Computed values

Q: What does r2SCAN give for As1 Co6 Mn5 (space group No. 71)?
A: The elastic shear modulus is 115 GPa, the elastic modulus is 290 GPa, the ν is 0.26, the density is 8.41 g/cc, the incompressibility K is 205 GPa and the universal anisotropic index is 0.38.

Task: estimate the r2SCAN result for As1 Ba5 In2 (space group No. 140).
Answer: elastic shear modulus 8.7 GPa, elastic modulus 23.2 GPa, ν 0.32, density 4.99 g/cc, incompressibility K 21.4 GPa and universal anisotropic index 0.22

Task: estimate the r2SCAN result for Al4 La1 Sc5 (space group No. 123).
Answer: elastic shear modulus 41.3 GPa, elastic modulus 102 GPa, ν 0.23, density 3.65 g/cc, incompressibility K 63.0 GPa and universal anisotropic index 2.3

Q: What does r2SCAN give for BaF3 (space group Pmmn)?
A: The elastic shear modulus is 17.2 GPa, the elastic modulus is 47.1 GPa, the ν is 0.37, the density is 4.84 g/cc, the incompressibility K is 57.5 GPa and the universal anisotropic index is 1.0.

Q: What does r2SCAN give for Nb3GaN (space group Cmcm)?
A: The elastic shear modulus is 101 GPa, the elastic modulus is 263 GPa, the ν is 0.30, the density is 8.29 g/cc, the incompressibility K is 219 GPa and the universal anisotropic index is 0.57.

Q: What does r2SCAN give for C9 Zr10 (space group No. 15)?
A: The elastic shear modulus is 158 GPa, the elastic modulus is 377 GPa, the ν is 0.20, the density is 6.46 g/cc, the incompressibility K is 207 GPa and the universal anisotropic index is 0.01.

Q: What does r2SCAN give for Al5 N3 O3 (space group No. 25)?
A: The elastic shear modulus is 70.6 GPa, the elastic modulus is 180 GPa, the ν is 0.28, the density is 3.01 g/cc, the incompressibility K is 132 GPa and the universal anisotropic index is 2.4.

Task: estimate the r2SCAN result for Al1 Cu2 Mn1 Se4 (space group No. 121).
Answer: elastic shear modulus 18.7 GPa, elastic modulus 51.2 GPa, ν 0.37, density 4.94 g/cc, incompressibility K 65.6 GPa and universal anisotropic index 1.0

Task: estimate the r2SCAN result for Al1 Ir2 La2 (space group No. 15).
Answer: elastic shear modulus 26.4 GPa, elastic modulus 73.1 GPa, ν 0.38, density 10.2 g/cc, incompressibility K 105 GPa and universal anisotropic index 0.20

Task: estimate the r2SCAN result for Ca4 O19 P6 (space group No. 2).
Answer: elastic shear modulus 32.0 GPa, elastic modulus 83.2 GPa, ν 0.30, density 2.89 g/cc, incompressibility K 68.5 GPa and universal anisotropic index 0.96

Q: What does r2SCAN give for Mg2ZnIn3 (space group Cm)?
A: The elastic shear modulus is 11.3 GPa, the elastic modulus is 31.4 GPa, the ν is 0.38, the density is 5.69 g/cc, the incompressibility K is 44.1 GPa and the universal anisotropic index is 1.4.

Task: estimate the r2SCAN result for AgCuMgF6 (space group P-31c).
Answer: elastic shear modulus 20.2 GPa, elastic modulus 55.0 GPa, ν 0.36, density 4.50 g/cc, incompressibility K 61.7 GPa and universal anisotropic index 0.64